- Ti3Bi (Pm-3n): DFT-r2SCAN reflectance at 450 nm 48 %, reflectance at 550 nm 55 %, reflectance at 633 nm 58 %, reflectance at 650 nm 58 %
- B2 CoGa: DFT-r2SCAN bare intraband plasma frequency ħω_p 4.63 eV, solar energy absorption of an opaque layer 48 %, T_vis of a 10 nm film 30 %, average imaginary part of the interband relative permittivity (800–2500 nm) 20